Within AM05, a substitutional Nb impurity at the Zr site ($\mathrm{Nb_{Zr}}$) (13-fold site) in Zr$_{3}$Ge in I$\bar{4}$ (doped with 8.33% niobium) is found to have a D(E) averaged from about 0.4 eV below to about 0.4 eV above E$_{F}$ of 0.957 states/eV per atom.
A substitutional Li impurity at the Cu site ($\mathrm{Li_{Cu}}$) in CuNi$_{2}$TeO$_{6}$ in R3 (substituted fraction x = 1/4) was studied in r²SCAN (remark: doubtful), where its cell parameter a equals 5.087 Å, its lattice constant c equals 13.85 Å, its mean distance between the dopant and its 3 nearest neighbours equals 1.997 Å and its lattice volume change on a per-atom basis equals -0.872 %.